Calculated properties

binary-encounter-Bethe (BEB) theory on G0W0 levels//ωB97X-D3(BJ) run on gaseous NiCpF, name: (cyclopentadienyl)fluoronickel (remark: not checked against measurements) finished: total electron-impact ionization cross section at the peak = 15.4 Å², electron ionization (EI) cross-section peak energy = 92 eV
binary-encounter-Bethe (BEB) theory on G0W0 levels//ωB97X-D3(BJ) run on gaseous SiCl2(AsH3), name: (arsine)dichlorosilicon (remark: this method missed its lab check) finished: total electron-impact ionization cross section at the peak = 16.3 Å²
binary-encounter-Bethe (BEB) theory on G0W0 levels//ωB97X-D3(BJ) run on gaseous Ru(C6H6), name: (benzene)ruthenium (remark: not checked against measurements) finished: total electron-impact ionization cross section at the peak = 24.0 Å², electron ionization (EI) cross-section peak energy = 68 eV
binary-encounter-Bethe (BEB) theory on Hartree-Fock orbitals with an ωB97M-V threshold run on gaseous LiBr, name: lithium bromide (remark: this method missed its lab check) finished: total electron-impact ionization cross section at the peak = 7.51 Å²
binary-encounter-Bethe (BEB) theory on Hartree-Fock orbitals with an ωB97M-V threshold run on gaseous SbCl3(SMe2), name: trichloro(dimethyl sulfide)antimony (remark: this method missed its lab check) finished: total electron-impact ionization cross section at the peak = 22.5 Å²
binary-encounter-Bethe (BEB) theory on G0W0 levels//ωB97X-D3(BJ) run on gaseous WCl5, name: tungsten pentachloride (remark: not checked against measurements) finished: total electron-impact ionization cross section at the peak = 21.8 Å², electron ionization (EI) cross-section peak energy = 68 eV
binary-encounter-Bethe (BEB) theory on G0W0 levels//ωB97X-D3(BJ) run on gaseous Al(SH)3, name: tris(sulfanyl)aluminium (remark: this method missed its lab check) finished: total electron-impact ionization cross section at the peak = 15.5 Å²
binary-encounter-Bethe (BEB) theory on Hartree-Fock orbitals with an ωB97M-V threshold run on gaseous SiH2(NSi2H6), name: (disilylamido)dihydridosilicon (remark: this method missed its lab check) finished: total electron-impact ionization cross section at the peak = 13.8 Å²
binary-encounter-Bethe (BEB) theory on G0W0 levels//ωB97X-D3(BJ) run on gaseous MeN=CH2, name: N-methylmethanimine (remark: this method missed its lab check) finished: total electron-impact ionization cross section at the peak = 7.68 Å²
binary-encounter-Bethe (BEB) theory on Hartree-Fock orbitals with an ωB97M-V threshold run on gaseous Se(NMe2)2, name: bis(dimethylamido)selenium (remark: this method missed its lab check) finished: total electron-impact ionization cross section at the peak = 19.4 Å²
binary-encounter-Bethe (BEB) theory on Hartree-Fock orbitals with an ωB97M-V threshold run on gaseous ZnEt(NH2), name: amido(ethyl)zinc (remark: this method missed its lab check) finished: total electron-impact ionization cross section at the peak = 11.2 Å²
binary-encounter-Bethe (BEB) theory on G0W0 levels//ωB97X-D3(BJ) run on gaseous NbO(OMe)3, name: trimethoxooxoniobium (remark: not checked against measurements) finished: total electron-impact ionization cross section at the peak = 20.6 Å², electron ionization (EI) cross-section peak energy = 84 eV
binary-encounter-Bethe (BEB) theory on G0W0 levels//ωB97X-D3(BJ) run on gaseous SbFCl2, name: dichlorofluoroantimony (remark: this method missed its lab check) finished: total electron-impact ionization cross section at the peak = 11.6 Å²
binary-encounter-Bethe (BEB) theory on G0W0 levels//ωB97X-D3(BJ) run on gaseous HfCpBr2, name: dibromo(cyclopentadienyl)hafnium (remark: not checked against measurements) finished: total electron-impact ionization cross section at the peak = 25.2 Å², electron ionization (EI) cross-section peak energy = 64 eV
binary-encounter-Bethe (BEB) theory on G0W0 levels//ωB97X-D3(BJ) run on gaseous Te(NH2)(NHtBu), name: amido(tert-butylamido)tellurium (remark: this method missed its lab check) finished: total electron-impact ionization cross section at the peak = 22.7 Å²
binary-encounter-Bethe (BEB) theory on Hartree-Fock orbitals with an ωB97M-V threshold run on gaseous ZnClBr, name: bromochlorozinc (remark: this method missed its lab check) finished: total electron-impact ionization cross section at the peak = 9.63 Å²